Simulation summary

| Crystal | Symmetry | System | Functional | Remark | Result |
|---|---|---|---|---|---|
| LiSbS2 | C2/c | -0.8% uniaxial strain along [010] | PBEsol | doubtful | average nearest-neighbor distance 2.620 Å; minimum first-shell coordination distance d_min of Sb 2.604 Å; longest center-to-vertex distance in the Sb coordination polyhedron 2.756 Å |
| GaS | - | 2D sheet, +1% uniaxial strain in its plane, at right angles to a shortest lattice vector, other dimensions held | PBE | - | average nearest-neighbor distance 2.375 Å; height difference Δz between the highest and lowest atoms 4.653 Å; minimum first-shell coordination distance d_min of Ga 2.375 Å; longest center-to-vertex distance in the Ga coordination polyhedron 2.480 Å |
| ordered Cd0.25Zn0.75S | P3m1 | +2.4% uniaxial strain along [0001], other dimensions held | PBE | - | average nearest-neighbor distance 2.407 Å; minimum first-shell coordination distance d_min of Cd 2.521 Å; longest center-to-vertex distance in the Cd coordination polyhedron 2.591 Å |
| HfS2 | - | 2D sheet | PBE | - | average nearest-neighbor distance 2.558 Å; height difference Δz between the highest and lowest atoms 2.897 Å; lattice constant a 3.651 Å; average S-site bond length (3 nearest neighbors) 2.558 Å |
| Mg2Ge | Fm-3m | on the lattice of Mg2Sn | r2SCAN | - | average nearest-neighbor distance 2.922 Å; average Ge-site bond length (8 nearest neighbors) 2.922 Å |
| wurtzite-derived ZnSiN2 | - | -3% uniaxial strain along [001], other dimensions held | PBEsol | - | average nearest-neighbor distance 1.803 Å; minimum first-shell coordination distance d_min of Zn 1.998 Å; longest center-to-vertex distance in the Zn coordination polyhedron 2.023 Å |
| Ga2AlPSb2 | P3m1 | +2.25% biaxial strain in the (0001) plane, other dimensions held | r2SCAN | - | average nearest-neighbor distance 2.543 Å; minimum first-shell coordination distance d_min of Sb 2.648 Å; longest center-to-vertex distance in the Sb coordination polyhedron 2.687 Å |
| Co7Mn | Cmm2 | +3% uniaxial strain along [100], other dimensions held | PBE | - | average nearest-neighbor distance 2.483 Å; minimum first-shell coordination distance d_min of Mn 2.509 Å; longest center-to-vertex distance in the Mn coordination polyhedron 2.565 Å |
| CO2 | Ima2 | +2% biaxial strain in the (010) plane, other dimensions held | PBEsol | - | average nearest-neighbor distance 1.399 Å; minimum first-shell coordination distance d_min of C 1.391 Å; longest center-to-vertex distance in the C coordination polyhedron 1.419 Å |
| TiGe2O6 | C2 | +2.25% biaxial strain in the (001) plane, other dimensions held | PBEsol | - | average nearest-neighbor distance 1.754 Å; minimum first-shell coordination distance d_min of Ti 1.804 Å; longest center-to-vertex distance in the Ti coordination polyhedron 1.808 Å |
| ordered LiTa0.5Nb0.5O3 | R-3 | +1.5% shear strain between [11-20] and [1-100] | PBE | - | average nearest-neighbor distance 1.996 Å; minimum first-shell coordination distance d_min of Li 2.004 Å; longest center-to-vertex distance in the Li coordination polyhedron 2.020 Å |
| α-ThSi2-type LaSi2 | - | +6.75% shear strain between [110] and [001] | r2SCAN | - | average nearest-neighbor distance 2.587 Å; minimum first-shell coordination distance d_min of Si 2.333 Å; longest center-to-vertex distance in the Si coordination polyhedron 2.482 Å |
| Ir6VScB | F-43m | on the lattice of ScNbIr6B | PBE | - | average nearest-neighbor distance 2.255 Å; average V-site bond length (12 nearest neighbors) 2.843 Å |
| cubic TiBaO3 | - | +5.4% shear strain between [110] and [001] | LDA | - | average nearest-neighbor distance 2.126 Å; minimum first-shell coordination distance d_min of O 1.973 Å; longest center-to-vertex distance in the O coordination polyhedron 1.974 Å |
| TiSiC2 | P3m1 | +1.6% biaxial strain in the (0001) plane, other dimensions held | PBEsol | - | average nearest-neighbor distance 1.937 Å; minimum first-shell coordination distance d_min of Ti 1.988 Å; longest center-to-vertex distance in the Ti coordination polyhedron 2.105 Å |
| 1T-PtS2 | P-3m1 | on the lattice of PtSe2 | rev-vdW-DF2 | - | average nearest-neighbor distance 2.460 Å; average S-site bond length (3 nearest neighbors) 2.460 Å |
| VS2 | - | sheet, on the lattice of VSe2 | PBEsol | - | average nearest-neighbor distance 2.361 Å; height difference Δz between the highest and lowest atoms 2.848 Å; average S-site bond length (3 nearest neighbors) 2.361 Å |
| wurtzite HgS | P63mc | on the lattice of CdS | r2SCAN | - | average nearest-neighbor distance 2.545 Å; average Hg-site bond length (4 nearest neighbors) 2.548 Å |
| ordered Ga0.25Al0.75As | Amm2 | +2.4% biaxial strain in the (100) plane, other dimensions held | PBEsol | - | average nearest-neighbor distance 2.488 Å; minimum first-shell coordination distance d_min of As 2.487 Å; longest center-to-vertex distance in the As coordination polyhedron 2.510 Å |
| MoNb | Cmmm | -3% biaxial strain in the (001) plane, other dimensions held | LDA | - | average nearest-neighbor distance 2.677 Å; minimum first-shell coordination distance d_min of Nb 2.677 Å; longest center-to-vertex distance in the Nb coordination polyhedron 2.712 Å |
| NbBiLi2O6 | R3 | on the lattice of Li2TaNbO6 | PBE | - | average nearest-neighbor distance 1.953 Å; average Bi-site bond length (6 nearest neighbors) 2.115 Å |
| Ni7Au | Fm-3m | +3% shear strain between [110] and [001] | PBEsol | - | average nearest-neighbor distance 2.491 Å; minimum first-shell coordination distance d_min of Ni 2.491 Å; longest center-to-vertex distance in the Ni coordination polyhedron 2.544 Å |
| ordered Si0.5Ge0.5 | P-6m2 | -1.5% biaxial strain in the (10-10) plane, other dimensions held | r2SCAN | - | average nearest-neighbor distance 2.354 Å; minimum first-shell coordination distance d_min of Si 2.337 Å; longest center-to-vertex distance in the Si coordination polyhedron 2.381 Å |
| NiPd2PtGe4 | Pm | -1.5% uniaxial strain along [100], other dimensions held | PBE | - | average nearest-neighbor distance 2.460 Å; minimum first-shell coordination distance d_min of Pt 2.479 Å; longest center-to-vertex distance in the Pt coordination polyhedron 2.996 Å |